DFT results

With DFT (r2SCAN), we obtain for MnP-type NiSi with Al substituted on Si sites at the (101) twin boundary (Si-site substitution, d = 2.6 Å from the GB plane, GB area per solute 1.01 nm²) (remark: not checked against measurements) an E$_{seg}$ relative to a substitutional site in bulk NiSi (negative if bound) of 0.18 eV.